{"formula": "Ta2WRu", "sg": "P4/mmm", "case": "+3% uniaxial strain along [110]", "xc": "PET-OMat-S (machine-learned potential)", "volume [Å³ per atom]": 16.7}
{"formula": "Co5PdNi", "sg": "Cm", "case": "-2% biaxial strain in the (001) plane", "xc": "MACE-MPA-0 (machine-learned potential)", "volume [Å³ per atom]": 11.5}
{"formula": "WMoAl10", "sg": "P312", "xc": "LDA", "volume [Å³ per atom]": 14.9}
{"formula": "GePbCSn", "sg": "P-4m2", "xc": "PET-OMat-S (machine-learned potential)", "volume [Å³ per atom]": 24.1}
{"formula": "CdHg4S5", "sg": "R3m", "case": "-0.8% biaxial strain in the (0001) plane", "xc": "PBEsol", "volume [Å³ per atom]": 25.0}
{"formula": "HfVTi2O8", "sg": "P422", "xc": "PBE", "volume [Å³ per atom]": 10.0}
{"formula": "Cs2PbSe3", "sg": "C2/m", "case": "at 1.5 GPa", "xc": "CHGNet 0.3.0 (machine-learned potential)", "volume [Å³ per atom]": 36.4}
{"formula": "Ni2AsSb", "sg": "P-6m2", "case": "at 8 GPa", "xc": "MACE-MPA-0 (machine-learned potential)", "volume [Å³ per atom]": 15.2}
{"formula": "TaV2NbSi4", "sg": "Pmmm", "case": "at 4 GPa", "xc": "PBEsol", "volume [Å³ per atom]": 13.8}
{"formula": "In2Al2AsSb3", "sg": "Pmm2", "case": "+0.8% biaxial strain in the (100) plane", "xc": "PBEsol", "volume [Å³ per atom]": 30.4}
{"formula": "RuCo2NiSi8", "sg": "R3m", "xc": "PBE", "volume [Å³ per atom]": 13.5}
{"formula": "Mg3ZnO4", "sg": "C2/m", "xc": "optB88-vdW", "volume [Å³ per atom]": 9.7}